First-principles data

the reaction of the silicon oxynitride model cluster Si(OSiH₃)(NH₂)₂-NHSiH₃ with HF in water to break the Si–N bond (3 extra explicit H2O, [etchant] = 1 M, associative alternative to the lowest pathway found) was studied in ωB97M-V/C-PCM//B3LYP-D4 (remark: this method missed its lab check; ωB97M-V's Si-N barriers are far below those from measured etch rates), where its Gibbs energy barrier at 25 °C (largest rise from the reactants or any minimum reached first) equals 77.3 kJ/mol.
Within PBE0-D3(BJ)/SMD//B3LYP-D4, the aqueous cleavage of the Si-O bond of Si(OSiH3)2(CH3)-OSiH3 (a cluster model of a low-k organosilicate) by water (helped by ethylenediamine) (3 further explicit waters, etchant at 1 mol/L, associative path) (remark: this method missed its lab check) is found to have a Gibbs energy barrier at 25 °C (largest rise from the reactants or any minimum reached first) of 63.1 kJ/mol and a log10 of the Eyring rate per bond in s⁻¹ (25 °C, 1 mol/L of etchant) of 1.7.
the NH₃-aided reaction of Si(NHSiH₃)₂(OH)-NHSiH₃ (SiN cluster model) with liquid water to break the Si-N bond (3 extra explicit H2O, [etchant] = 1 M, associative alternative to the lowest pathway found) was studied in LC-ωPBE-D3(BJ)/SMD//B3LYP-D4 (remark: this method missed its lab check; ωB97M-V's Si-N barriers are far below those from measured etch rates), where its Gibbs energy barrier at 25 °C (largest rise from the reactants or any minimum reached first) equals 69.9 kJ/mol.
Within r2SCAN-D4/SMD//B3LYP-D4, the Si-N cleavage reaction in the SiN_x wet etch by aqueous HCl (model cluster Si(NH₂)₂(OH)-NHSiH₃) (3 additional explicit water molecules, 1 M preassociated etchant, alternative associative pathway, not the lowest path found) (remark: this method missed its lab check; ωB97M-V's Si-N barriers are far below those from measured etch rates) is found to have a Gibbs energy barrier at 25 °C (largest rise from the reactants or any minimum reached first) of 102.7 kJ/mol.
the aqueous oxidation of the Si-Si bond of SiH2(OH)-SiH2PH2 (a cluster model of phosphorus-doped silicon) by H2O2 (3 additional explicit waters, etchant concentration 1 mol L⁻¹, via a stepwise oxidation mechanism, not the lowest route located) was studied in ωB97M-V/SMD//B3LYP-D4 (remark: this method missed its lab check), where its Gibbs energy barrier at 25 °C (largest rise from the reactants or any minimum reached first) equals 104.3 kJ/mol.
Within r2SCAN-D4/SMD//B3LYP-D4, the hydrolytic cleavage of the B–F bond of [B(OH)F₂–F]⁻ by aqueous acid (H₃O⁺) (reactants plus 3 explicit H2O, etchant conc. 1 M, dissociative mechanism) (remark: this method missed its lab check; rough, as its top isn't a saddle) is found to have a Gibbs energy barrier at 25 °C (largest rise from the reactants or any minimum reached first) of 65.7 kJ/mol and a log10 of the Eyring rate per bond in s⁻¹ (25 °C, 1 mol/L of etchant) of 1.3.
Within DLPNO-CCSD(T)/CBS//B3LYP-D4 plus ωB97M-V/SMD solvation, aqueous-phase scission of the silicon–oxygen bond in Si(OH)₃-OSi(OH)₃ (a molecular model for SiO₂) by the HF₂⁻ ion (1 further explicit water, etchant at 1 mol/L, associative path) (remark: this method missed its lab check; with so few waters the separated reactants lie too high, so the etchant seems too reactive) is found to have a Gibbs energy barrier at 25 °C (largest rise from the reactants or any minimum reached first) of 37.0 kJ/mol and a log10 of the Eyring rate per bond in s⁻¹ (25 °C, 1 mol/L of etchant) of 6.3.
Within PBE0-D3(BJ)/SMD//B3LYP-D4, the splitting of [BF₂(OH)-OH]⁻ at its B-O bond by HF with water as the solvent (3 additional explicit waters, etchant concentration 1 mol/L, direct mechanism with no adduct formation, alternative to the lowest-energy path located) (remark: this method missed its lab check) is found to have a Gibbs energy barrier at 25 °C (largest rise from the reactants or any minimum reached first) of 72.0 kJ/mol.
the aqueous cleavage of the Si-C bond of SiF3-CH3 (a cluster model of a low-k organosilicate) by F⁻ (no further explicit waters, etchant at 1 mol/L, associative path) was studied in ωB97M-V/C-PCM//B3LYP-D4 (remark: this method missed its lab check; rough, as its top isn't a saddle; B3LYP-D4 and ωB97M-V disagree, so the saddle may be misplaced; with so few waters the separated reactants lie too high, so the etchant seems too reactive), where its Gibbs energy barrier at 25 °C (largest rise from the reactants or any minimum reached first) equals 247.1 kJ/mol and its log10 of the Eyring rate per bond in s⁻¹ (25 °C, 1 mol/L of etchant) equals -30.5.
Within LC-ωPBE-D3(BJ)/SMD//B3LYP-D4, the HF-aided reaction of Si(NH₂)₃-N(SiH₃)₂ (SiN cluster model) with liquid water to break the Si-N bond (3 additional explicit water molecules, 1 M etchant, associative mechanism) (remark: this method missed its lab check; probably overstates the barrier, as another protonated group would leave first; ωB97M-V's Si-N barriers are far below those from measured etch rates) is found to have a Gibbs energy barrier at 25 °C (largest rise from the reactants or any minimum reached first) of 86.4 kJ/mol and a log10 of the Eyring rate per bond in s⁻¹ (25 °C, 1 mol/L of etchant) of -2.3.
the aqueous cleavage of the Ge-H bond of Ge(GeH3)2F-H (a cluster model of germanium) by HF (3 further explicit waters, etchant at 1 mol/L, an alternative to the lowest path found, direct path with no adduct) was studied in ωB97M-V/SMD//B3LYP-D4 (remark: this method missed its lab check; ωB97M-V's barriers for Ge and SiGe are far above those from measured etch rates), where its Gibbs energy barrier at 25 °C (largest rise from the reactants or any minimum reached first) equals 126.2 kJ/mol.
the oxidation of the Si-Si bond in the silicon cluster model SiH(OH)₂-SiH₃ by H₂O₂ in aqueous solution (with 3 extra water molecules treated explicitly, 1 mol L⁻¹ etchant, oxidation via a multistep mechanism) was studied in LC-ωPBE-D3(BJ)/SMD//B3LYP-D4 (remark: this method missed its lab check), where its Gibbs energy barrier at 25 °C (largest rise from the reactants or any minimum reached first) equals 120.4 kJ/mol and its log10 of the Eyring rate per bond in s⁻¹ (25 °C, 1 mol/L of etchant) equals -8.3.